First-principles data

At the optPBE-vdW level, a neutral nickel-site vacancy (VNi) (4-fold site) in As4 Ca2 Nb1 Ni3 (P-4m2, no. 115) (30-atom cell, from the pure elements) (remark: doubtful: it includes the strain energy of another functional's geometry) shows a ΔE_f of 1.1 eV.

According to r²SCAN, a neutral zirconium-site vacancy (VZr) (site 2 of 2) in Cu1 Ga1 Zr1 (Imm2, no. 44) (24-atom cell, from the pure elements) has a ΔE_f of 3.4 eV.

At the BEEF-vdW level, neutral selenium on the scandium site (SeSc) (next to 4 As and 2 Se) in As1 Sc2 Se1 (P4/mmm, no. 123) (32-atom cell, from the pure elements) shows a ΔE_f of 5.1 eV.

At the r²SCAN level, a neutral interstitial hydrogen atom (H_i) in Al1 As6 In6 Sb1 (R3m, no. 160) (42-atom cell, from the pure elements) shows a ΔE_f of 1.0 eV.